* zinc-blende cadmium(II) telluride (space group F$\bar{4}$3m), $\mathrm{Na_{Cd}}$-$\mathrm{V_{Te}}$ associate, in the q = -1 charge state: r²SCAN average net Bader charge of 2 tellurium atoms at a distance of 5.4 Å from the defect centre -0.62 e